Calculated properties

Crystal & Space group & System & Functional & Remark & Result \\
\hline
Sc$_3$O & R$\bar{3}$c, No. 167 & (10$\bar{1}$0) facet, 6.4 Å film & HSE06 hybrid DFT & - & DOS near E$_F$ (about ±0.2 eV) 0.632 states/eV per atom \\
PtNiS$_4$ & P2/m, No. 10 & 2D slab, 1 layer & DFT-LDA & doubtful: it includes the strain energy of another functional's geometry & ΔH$_f$ -0.40 eV/atom \\
LuAlO3 & Imma & Ge substituting for Al, 1 in 8 & PET-OMat-S (machine-learned potential) & - & ΔE$_{sub}$ 4.97 eV \\
Ag2In2S3Te & C2 & As substituting for Te, 12.5% As & r2SCAN meta-GGA & - & net spin magnetic moment per cell 1 Bohr magnetons; highest spin moment of any atom 0.316 Bohr magnetons \\
L12 Mn$_3$Sb & - & (111) facet, 8.7 Å film & DFT (PBEsol) & - & surface formation energy 1.83 J m⁻² \\
CaZn$_{11}$ & I4$_1$/amd, No. 141 & $\mathrm{Va_{Zn}}^{×}$ defect (site 1 of 3), 24-atom cell & r2SCAN meta-GGA & - & DOS near E$_F$ (about ±0.4 eV) 0.216 states/eV per atom \\
TaNbN & P$\bar{3}$m1, No. 164 & - & MACE-MPA-0 (machine-learned potential) & without LO-TO splitting & maximum zone-center phonon frequency (no LO-TO splitting) 569 cm^-1 \\
BeHgGeSe$_4$ & I$\bar{4}$, No. 82 & $\mathrm{Va_{Hg}}^{×}$ defect, 35-atom cell, from the pure elements & r2SCAN+D3(BJ)-ATM & doubtful: it includes the strain energy of another functional's geometry & defect formation enthalpy ΔH$_f$ 2.65 eV \\
Y$_3$PtAl$_3$Si$_2$ & P$\bar{6}$2m, No. 189 & $\mathrm{Y_{i}}^{×}$ defect, 27-atom cell & TM & - & DOS near E$_F$ (about ±0.4 eV) 0.416 states/eV per atom \\
KTiPSe$_5$ & C2/m, No. 12 & (110) facet, 13.5 Å film & DFT (PBEsol) & - & computed electronic band gap 0.84 eV \\
V$_2$GaC & R$\bar{3}$m, No. 166 & (11$\bar{2}$0) facet, 8.7 Å film & MS0 & doubtful: it includes the strain energy of another functional's geometry & surface formation energy 2.56 J m⁻² \\
Pb$_6$S$_5$Te & C2/m, No. 12 & - & r2SCAN meta-GGA & - & mean atomic volume 28.0 Å3/atom \\